First-principles data

a-Al2O3 with a surface OH coverage of 7.2 per nm², reaction Mo(CO)6 → Mo(CO)5* + CO at a full inhibitor layer of iodoethane (bound by EtI + H* → C2H5* + HI; 4.5 per nm²), less one molecule per cell,, surface cell area 1.11 nm², p = 10 Pa / transition-state theory on ωB97M-V//r2SCAN+rVV10 (remark: not checked against measurements; an unconfirmed saddle; one patch of a glass that a learned potential made; the separated products may be too high; the slab has a lower form; with estimated vibrations) / log10(r_net / s⁻¹) per site at 150 °C, competing reactions neglected -9.1 / log10(r_net / s⁻¹) per site at 250 °C, competing reactions neglected -7.4 / log10(r_net / s⁻¹) per site at 350 °C, competing reactions neglected -6.3